DFT results

| crystal | symmetry | case | theory | remark | result |
|---|---|---|---|---|---|
| hydroxylated α-cristobalite SiO$_2$(101) (single silanols, 4.9 OH/nm²) | - | band of the umbrella of CH3 bonded to C (3 modes per cell) at the reacting site after the step O-HfCl3* + tBuOH → O-HfCl2(OtBu)* + HCl (earlier: HfCl4 binds at O-H and loses Cl as HCl), in-plane cell area of 1.6 nm² | GGA-PBEsol | such values missed their lab check in r2SCAN+rVV10; the product may have lower forms | harmonic freq. (intensity-weighted avg.) 1331 cm-1 |
| wurtzite gallium nitride | P6$_3$mc | Mn–Be defect pair (Mn$_\text{Ga}$–Be$_\text{i}$), charge +1, Cs symmetry, local vibrational mode: the highest of 7 | RPBE at r²SCAN's lattice | - | harmonic frequency 875 cm-1 |
| amorphous Si$_3$N$_4$ with 4.3 NH$_2$/nm² and 4.3 NH/nm² | - | band of the rock of NH2 bonded to Si (mixed with the wag of NH2 bonded to Hf and Si; the higher in wavenumber of 2 such; one mode per cell) at the reacting site after the step N-H* + HfCl4 → N-HfCl3* + HCl, in-plane cell area of 1.2 nm² | rev-vdW-DF2 | such values missed their lab check in r2SCAN+rVV10; one small patch, and a learned potential made the glass; the product may have lower forms | harmonic vibrational frequency 865 cm-1 |
| clean (2 × 1) Si(001) surface | - | gain peak (mostly the As-H stretch of AsH2 bonded to Si) in the infrared difference spectrum (after less before, reacting groups only, field normal to the surface, 20 cm-1 line width) of the step AsH3(g) → AsH2* + H* (at the two atoms of one dimer (bare Si and bare C)), in-plane cell area of 2.4 nm² | r²SCAN+rVV10 | the product may have lower forms | harmonic vibrational frequency 2132 cm-1 |
| amorphous InGaZnO4 with 6.9 OH per nm² | - | band of the C-C stretch of CH3 bonded to C (one mode per cell) at the reacting site after the step O-H* + ZnEt2 → O-ZnEt* + C2H6, 1.2 nm² cell | rev-vdW-DF2 | such values missed their lab check in r2SCAN+rVV10; one small patch, and a learned potential made the glass; the product may have lower forms | harmonic vibrational frequency 998 cm-1 |
| diamond-cubic germanium | - | B–O defect pair (B$_\text{Ge}$–O$_\text{i}$), at the measured lattice, charge -1, C1 but nearly Cs symmetry, local vibrational mode: the highest of 5, shared by the defect's O and B | r²SCAN | - | harmonic frequency 1137 cm-1; harmonic wavenumber for a supercell of 64 lattice sites with single-k-point sampling 1152 cm-1; harmonic wavenumber ν̃ after ¹¹B → ¹⁰B isotope substitution of the defect boron atom 1164 cm-1; harmonic vibrational frequency with ¹⁸O substituted for ¹⁶O at the defect O atom 1104 cm-1 |
| hydroxylated m-HfO$_2$($\bar{1}$11) surface (OH coverage: 2.3 nm⁻² terminal, 2.3 nm⁻² bridging) | - | band of the C-H stretch of CH3 bonded to Al and Hf (the lower in wavenumber of 2 such; one mode per cell) at the reacting site after the step O-H* + AlMe3 → O-AlMe2* + CH4, in-plane cell area of 1.3 nm² | GGA-PBEsol | such values missed their lab check in r2SCAN+rVV10; the product may have lower forms | harmonic vibrational frequency 2879 cm-1 |
| wurtzite zinc oxide | P6$_3$mc | S–vacancy defect pair (SO–VZn), charge -2, Cs symmetry, local vibrational mode: the 2nd highest of 4 found about its light atoms, in a phonon gap | PBEsol at r²SCAN's lattice | its lab check passed, but had no case like this | harmonic frequency 334 cm-1 |
| AlN(10$\bar{1}$0) with 1 ML NH$_2$ atop surface Al and 1 ML H atop surface N (one per site) | - | band of the bend of NH bonded to Al and Hf (mixed with the Al-N stretch of NH2 bonded to Al; the lower in wavenumber of 2 such; one mode per cell) at the reacting site after the step N-H* + HfCl4 → N-HfCl3* + HCl, in-plane cell area of 0.9 nm² | HSE06-D3(BJ) | the product may have lower forms | harmonic vibrational frequency 767 cm-1 |
| Ru(0001), with a quarter layer of O in hcp hollows (2×2) | - | band of the O-C stretch of CH3 bonded to O (one mode per cell) at the reacting site after the step MeOH → OMe* + H* (MeOH dissociates at a bond to H), in-plane cell area of 1.0 nm² | r²SCAN+rVV10 | such values missed their lab check in r2SCAN+rVV10; the product may have lower forms | harmonic vibrational frequency 1008 cm-1; harmonic frequency ω of the deuterated analog (D for H) 995 cm-1 |
| B1 magnesium oxide | - | Al–B defect pair (AlMg–BMg), charge +2, Cs symmetry, local vibrational mode: the highest of 4 | PBEsol at r²SCAN's lattice | its lab check passed, but had no case like this | harmonic wavenumber for a supercell of 78 lattice sites with single-k-point sampling 1142 cm-1 |
| p(2×2)-O on Ir(111) at a quarter monolayer in fcc hollows | - | band of the O-H stretch of weakly hydrogen-bonded OH bonded to two Ir (one mode per cell) at the reacting site after the step Ru(EtCp)2 → C14H17Ru* + H* (Ru(EtCp)2 dissociates at a C-H bond of an ethyl's CH3), in-plane cell area of 1.0 nm² | rev-vdW-DF2 | such values missed their lab check in r2SCAN+rVV10; the product may have lower forms | harmonic vibrational frequency 3491 cm-1 |
| clean Rh(111) | - | band of the Co-C stretch of C bonded to Co, O and three Rh (mixed with the skeletal bend at Rh bonded to C, O and 9 Rh; the lower in wavenumber of 2 such; one mode per cell) at the reacting site after the step CoCp(CO)2 → Co(C5H5)(CO)* + CO*, in-plane cell area of 1.0 nm² | GGA-PBEsol | such values missed their lab check in r2SCAN+rVV10; the product may have lower forms | harmonic vibrational frequency 464 cm-1 |
| zinc-blende InP | F-43m | O on P's site next to Si on In's site, charge 0, Cs symmetry, local vibrational mode: the 3rd highest of 8 | r²SCAN | - | harmonic frequency 401 cm-1; harmonic wavenumber for a supercell of 64 lattice sites with single-k-point sampling 399 cm-1; harmonic vibrational frequency with ¹⁸O substituted for ¹⁶O at the defect O atom 400 cm-1; harmonic frequency with the defect's ²⁸Si replaced by ³⁰Si 395 cm-1 |